the reaction 2 RuH2(PF3)4(g) + 6 SiH2I2(g) → Ru2Si3(s) + 3 SiI4(g) + 8 PF3(g) + 8 H2(g) by r2SCAN+rVV10//rev-vdW-DF2 (remark: this method missed its lab check, putting depositions too far uphill) -> ZPE-uncorrected reaction energy (electronic energies only) 2.86 eV, thermodynamic driving force as ΔG of reaction at 200 °C, each gas at 1 bar -4.52 eV, thermodynamic driving force as ΔG of reaction at 300 °C, each gas at 1 bar -5.90 eV, thermodynamic driving force as ΔG of reaction at 400 °C, each gas at 1 bar -7.26 eV
Al vacancy on Al/Nb-terminated D022 Al3Nb(112), ideal cut by DFT (r2SCAN) (remark: not checked against measurements; its lowest form is Nb vacancy plus Nb on Al's site; uses lower magnetic states in which it wasn't relaxed) -> Vineyard pre-exponential factor of the jump rate along [11-1] 9.8 THz, abs(ν‡), imaginary mode at the transition state, along [11-1] 4.1 THz
wurtzite-type Al0.75Sc0.25N with lanthanum substituted on 8.33% of the cation sites, (0001) film at -2% biaxial strain, one quasi-random Al32Sc12La4N48 cell by DFT (PBEsol) (remark: not checked against measurements) -> cell length a 3.231 Å, unit-cell dimension along the c axis 5.183 Å
OH-terminated amorphous SiO2 (4.1 OH nm⁻²), reaction [CH3O3S]* + MoO2Cl2 → Cl* + [CH3O3S]MoO2Cl at a full inhibitor layer of methanesulfonic acid (bound by MeSO3H + OH* → CH3SO3* + H2O; 3.4 per nm²), 1.45 nm² cell by HSE06-D3(BJ)//r2SCAN+rVV10 (remark: not checked against measurements; one patch of a glass that a learned potential made; the slab has a lower form) -> reaction energy from the separated reactants to the adsorbed products -0.11 eV, energy of the separated products relative to the separated reactants 0.72 eV